DFT results

formula & case & theory & remark & Bader charge on the attacked S atom [e] & Bader charge on the leaving S atom [e] & Bader effective charge of the Cl atom originating from the molecule [e] & Bader effective charge of the H atom that undergoes transfer [e] \\
\hline
vitreous GeS$_2$ & reaction S-S + HCl → S-Cl + H-S of one molecule with one S-S bond, at one 2.06 Å bond picked for a low transition state, with the attacked S bonded to 1 S and 1 Ge, and the leaving S to 2 S at an angle of 107° to the bond, with the molecule beside it, before it reacts & r²SCAN+rVV10 & a learned potential made the glass & -0.34 & 0.02 & -0.28 & 0.30 \\